When MnAl12 (Im-3) is calculated with r2SCAN, the compression modulus is 82 GPa. When NbCu3Te4 (I-42m) is calculated with r2SCAN+rVV10, the compression modulus is 61 GPa. We ran r2SCAN+D4 on Zr5As2Te4 (C2/m) and found that its compression modulus is 77 GPa. When Ta2ZrC2 (Immm) is calculated with r2SCAN, the compression modulus is 218 GPa.